First-principles data

r2SCAN+rVV10 gives C20H18N4NiO6 (space group P-1) a mean electron mass of 13.00 electron masses.
r2SCAN+rVV10 predicts that ZrRb₂As₂S₆ (space group P3̄) has a mean Bader basin volume (Rb) of 27.5 Å³, a mean Bader basin volume (Zr) of 12.7 Å³, a mean Bader basin volume (As) of 19.9 Å³ and a mean Bader basin volume (S) of 31.0 Å³.